Computed values

Within DFT (PBEsol), Zn₃CdS₄ (space group P-43m, No. 215) is found to have a bulk modulus of 75 GPa. Within GFN1-xTB (tight binding), a neutral missing C atom in Ge₃Si₂C (space group P3m1, No. 156) (24 atoms per supercell) is found to have an electronic density of states near the Fermi level (within about 0.4 eV) of 0.254 states/eV per atom.